Calculated properties

We ran HSE on Mo2AlC in R-3m (lattice fixed to that of Ti2AlC) (remark: without LO-TO splitting) and found that its highest-frequency Γ mode without LO–TO splitting is 639 1/cm.

When NiAs-type BaO in P63/mmc (-3% biaxial strain in the (11-20) plane, other dimensions held) is calculated with HSE, the mean nearest-neighbor separation is 2.658 Å, the shortest O–neighbor distance in the first coordination shell is 2.658 Å and the maximum first-shell bond length around oxygen is 2.692 Å.

When CsY2TlS4 in P-6m2 is calculated with HSE (remark: without LO-TO splitting), the highest-frequency Γ mode without LO–TO splitting is 311 1/cm.

We ran SevenNet-0 (machine-learned potential) on NiAg2Zn3 in P4/mmm and found that its minimum optical phonon frequency ω_min at the Γ point (imaginary modes negative) is 46.45 1/cm.